Computed values

binary-encounter-Bethe (BEB) theory on G0W0 levels//ωB97X-D3(BJ) run on gaseous NbOF2, name: difluorooxoniobium (remark: not checked against measurements) finished: Maxwellian electron-impact ionization rate coefficient at Te = 2 eV = 1.3e-16 m³/s, Maxwellian electron-impact ionization rate coefficient at Te = 3 eV = 1.1e-15 m³/s, Maxwellian electron-impact ionization rate coefficient at Te = 5 eV = 7.9e-15 m³/s, Maxwellian electron-impact ionization rate coefficient at Te = 10 eV = 4.6e-14 m³/s
binary-encounter-Bethe (BEB) theory on G0W0 levels//ωB97X-D3(BJ) run on gaseous HfMeCl3, name: trichloro(methyl)hafnium (remark: not checked against measurements) finished: Maxwellian electron-impact ionization rate coefficient at Te = 2 eV = 2.9e-16 m³/s, Maxwellian electron-impact ionization rate coefficient at Te = 3 eV = 3e-15 m³/s, Maxwellian electron-impact ionization rate coefficient at Te = 5 eV = 2.2e-14 m³/s, Maxwellian electron-impact ionization rate coefficient at Te = 10 eV = 1.2e-13 m³/s
binary-encounter-Bethe (BEB) theory on G0W0 levels//ωB97X-D3(BJ) run on gaseous Cr(CO)4, name: tetracarbonylchromium (remark: not checked against measurements) finished: Maxwellian electron-impact ionization rate coefficient at Te = 2 eV = 6.7e-16 m³/s, Maxwellian electron-impact ionization rate coefficient at Te = 3 eV = 3.9e-15 m³/s, Maxwellian electron-impact ionization rate coefficient at Te = 5 eV = 2.1e-14 m³/s, Maxwellian electron-impact ionization rate coefficient at Te = 10 eV = 1e-13 m³/s
binary-encounter-Bethe (BEB) theory on G0W0 levels//ωB97X-D3(BJ) run on gaseous Ge(dmamp), name: (1-dimethylamino-2-methyl-2-propoxo)germanium (remark: not checked against measurements) finished: Maxwellian electron-impact ionization rate coefficient at Te = 2 eV = 2.5e-15 m³/s, Maxwellian electron-impact ionization rate coefficient at Te = 3 eV = 1.1e-14 m³/s, Maxwellian electron-impact ionization rate coefficient at Te = 5 eV = 4.7e-14 m³/s, Maxwellian electron-impact ionization rate coefficient at Te = 10 eV = 2e-13 m³/s
binary-encounter-Bethe (BEB) theory on G0W0 levels//ωB97X-D3(BJ) run on gaseous NbOCl2, name: dichlorooxoniobium (remark: not checked against measurements) finished: Maxwellian electron-impact ionization rate coefficient at Te = 2 eV = 2.4e-16 m³/s, Maxwellian electron-impact ionization rate coefficient at Te = 3 eV = 2.3e-15 m³/s, Maxwellian electron-impact ionization rate coefficient at Te = 5 eV = 1.6e-14 m³/s, Maxwellian electron-impact ionization rate coefficient at Te = 10 eV = 8.6e-14 m³/s
binary-encounter-Bethe (BEB) theory on G0W0 levels//ωB97X-D3(BJ) run on gaseous Si2H6, name: disilane (remark: not checked against measurements) finished: Maxwellian electron-impact ionization rate coefficient at Te = 2 eV = 2.1e-16 m³/s, Maxwellian electron-impact ionization rate coefficient at Te = 3 eV = 2e-15 m³/s, Maxwellian electron-impact ionization rate coefficient at Te = 5 eV = 1.4e-14 m³/s, Maxwellian electron-impact ionization rate coefficient at Te = 10 eV = 7.4e-14 m³/s
binary-encounter-Bethe (BEB) theory on G0W0 levels//ωB97X-D3(BJ) run on gaseous CoF(iPr-amd), name: (N,N'-diisopropylacetamidinato)fluorocobalt (remark: not checked against measurements) finished: Maxwellian electron-impact ionization rate coefficient at Te = 2 eV = 6.6e-16 m³/s, Maxwellian electron-impact ionization rate coefficient at Te = 3 eV = 5.2e-15 m³/s, Maxwellian electron-impact ionization rate coefficient at Te = 5 eV = 3.5e-14 m³/s, Maxwellian electron-impact ionization rate coefficient at Te = 10 eV = 1.9e-13 m³/s
binary-encounter-Bethe (BEB) theory on G0W0 levels//ωB97X-D3(BJ) run on gaseous TeH(tBu), name: (tert-butyl)hydridotellurium (remark: not checked against measurements) finished: Maxwellian electron-impact ionization rate coefficient at Te = 2 eV = 1e-15 m³/s, Maxwellian electron-impact ionization rate coefficient at Te = 3 eV = 6.1e-15 m³/s, Maxwellian electron-impact ionization rate coefficient at Te = 5 eV = 3.2e-14 m³/s, Maxwellian electron-impact ionization rate coefficient at Te = 10 eV = 1.4e-13 m³/s
binary-encounter-Bethe (BEB) theory on G0W0 levels//ωB97X-D3(BJ) run on gaseous MoO2H, name: hydridodioxomolybdenum (remark: not checked against measurements) finished: Maxwellian electron-impact ionization rate coefficient at Te = 2 eV = 1.7e-16 m³/s, Maxwellian electron-impact ionization rate coefficient at Te = 3 eV = 1.5e-15 m³/s, Maxwellian electron-impact ionization rate coefficient at Te = 5 eV = 1e-14 m³/s, Maxwellian electron-impact ionization rate coefficient at Te = 10 eV = 5.5e-14 m³/s
binary-encounter-Bethe (BEB) theory on G0W0 levels//ωB97X-D3(BJ) run on gaseous SnHI3, name: hydridotriiodotin (remark: not checked against measurements) finished: Maxwellian electron-impact ionization rate coefficient at Te = 2 eV = 1.1e-15 m³/s, Maxwellian electron-impact ionization rate coefficient at Te = 3 eV = 8e-15 m³/s, Maxwellian electron-impact ionization rate coefficient at Te = 5 eV = 4.5e-14 m³/s, Maxwellian electron-impact ionization rate coefficient at Te = 10 eV = 1.9e-13 m³/s
binary-encounter-Bethe (BEB) theory on G0W0 levels//ωB97X-D3(BJ) run on gaseous GaCl2(dmae), name: dichloro(2-dimethylaminoethoxo)gallium (remark: not checked against measurements) finished: Maxwellian electron-impact ionization rate coefficient at Te = 2 eV = 4.4e-16 m³/s, Maxwellian electron-impact ionization rate coefficient at Te = 3 eV = 4.1e-15 m³/s, Maxwellian electron-impact ionization rate coefficient at Te = 5 eV = 2.9e-14 m³/s, Maxwellian electron-impact ionization rate coefficient at Te = 10 eV = 1.6e-13 m³/s
binary-encounter-Bethe (BEB) theory on G0W0 levels//ωB97X-D3(BJ) run on gaseous PCl2, name: phosphorus dichloride (remark: not checked against measurements) finished: Maxwellian electron-impact ionization rate coefficient at Te = 2 eV = 2.9e-16 m³/s, Maxwellian electron-impact ionization rate coefficient at Te = 3 eV = 2.3e-15 m³/s, Maxwellian electron-impact ionization rate coefficient at Te = 5 eV = 1.5e-14 m³/s, Maxwellian electron-impact ionization rate coefficient at Te = 10 eV = 7.7e-14 m³/s
binary-encounter-Bethe (BEB) theory on G0W0 levels//ωB97X-D3(BJ) run on gaseous CH2ClCH2Cl, name: 1,2-dichloroethane (remark: not checked against measurements) finished: Maxwellian electron-impact ionization rate coefficient at Te = 2 eV = 2e-16 m³/s, Maxwellian electron-impact ionization rate coefficient at Te = 3 eV = 2e-15 m³/s, Maxwellian electron-impact ionization rate coefficient at Te = 5 eV = 1.5e-14 m³/s, Maxwellian electron-impact ionization rate coefficient at Te = 10 eV = 8.2e-14 m³/s
binary-encounter-Bethe (BEB) theory on G0W0 levels//ωB97X-D3(BJ) run on gaseous MoF5(NH2), name: amidopentafluoromolybdenum (remark: not checked against measurements) finished: Maxwellian electron-impact ionization rate coefficient at Te = 2 eV = 5.4e-17 m³/s, Maxwellian electron-impact ionization rate coefficient at Te = 3 eV = 7.6e-16 m³/s, Maxwellian electron-impact ionization rate coefficient at Te = 5 eV = 7.7e-15 m³/s, Maxwellian electron-impact ionization rate coefficient at Te = 10 eV = 5.7e-14 m³/s
binary-encounter-Bethe (BEB) theory on G0W0 levels//ωB97X-D3(BJ) run on gaseous GeCl3(OtBu), name: (tert-butoxy)trichlorogermane (remark: not checked against measurements) finished: Maxwellian electron-impact ionization rate coefficient at Te = 2 eV = 3.5e-16 m³/s, Maxwellian electron-impact ionization rate coefficient at Te = 3 eV = 3.7e-15 m³/s, Maxwellian electron-impact ionization rate coefficient at Te = 5 eV = 2.9e-14 m³/s, Maxwellian electron-impact ionization rate coefficient at Te = 10 eV = 1.7e-13 m³/s
binary-encounter-Bethe (BEB) theory on G0W0 levels//ωB97X-D3(BJ) run on gaseous SiI(OMe), name: iodo(methoxo)silicon (remark: not checked against measurements) finished: Maxwellian electron-impact ionization rate coefficient at Te = 2 eV = 7e-16 m³/s, Maxwellian electron-impact ionization rate coefficient at Te = 3 eV = 4.8e-15 m³/s, Maxwellian electron-impact ionization rate coefficient at Te = 5 eV = 2.6e-14 m³/s, Maxwellian electron-impact ionization rate coefficient at Te = 10 eV = 1.2e-13 m³/s